{"compound": "CrBrCl", "space_group": "P4/nmm", "method": "GGA-PBE", "remark": "without LO-TO splitting", "maximum zone-center phonon frequency (no LO-TO splitting) [1/cm]": 190}
{"compound": "1T-PtS2", "space_group": "P-3m1", "system": "-3.6% biaxial strain in the (0001) plane", "method": "GW (G0W0 from LDA)", "calculated band gap [eV]": 1.28, "experiment": "unstrained PtS2 (P-3m1): band gap = 0.95 eV"}
{"compound": "CoGe3Ni2Si3", "space_group": "I-4m2", "system": "on the lattice of CoPd3Ni2Si3", "method": "r²SCAN", "electronic density of states near the Fermi level (within about 0.2 eV) [states/eV per atom]": 0.205}
{"compound": "Cd2Bi2S4IBr", "space_group": "Cm", "method": "GGA-PBEsol", "electron effective mass [mₑ]": 0.30}